First-principles data

At the HSE06 on r2SCAN geometries level, an In atom (bonded to 5 O; to 6 O without the defect; 3.53 Å from the defect) at interstitial H (charge +1; as a hydroxyl; nearest metals Zn at 2.5 Å, In at 2.6 Å, Ga at 2.9 Å, Zn at 2.9 Å and Zn at 3.1 Å) in amorphous InGaZnO4 (cooled at 3 K/ps) (remark: such values missed their lab check, which had only other elements; a learned potential made the glass; includes a lasting rearrangement of the glass) shows a C_Q (e²qQ/h) of ¹¹⁵In of 363 MHz.